Calculated properties

We ran PET-MAD-S 1.6 (machine-learned potential) on ordered Mg0.25Zn0.75Te [I-42m] (+0.8% strain applied along the [110] axis) and found that its strain energy Es is 0.335 meV per atom and its uniaxial normal stress (compression negative) is 0.440 GPa.

We ran DFT (PBEsol) on CoPt3Ni2Cu6 [Pmm2] (+2.4% biaxial strain in the (100) plane) and found that its net spin moment is 0.1 Bohr magnetons per atom.

We ran DFT (PBE) on Cu2HgSe4Si [I-4] and found that its cell volume per atom is 23 Å³/atom.

We ran PBE+D3(BJ) on ordered W0.5Mo0.5S2 [P-6m2] (under biaxial strain of +1.5% in the (0001) plane) and found that its lowest optical-branch frequency at the BZ center (negative for an imaginary mode) is 32.96 1/cm.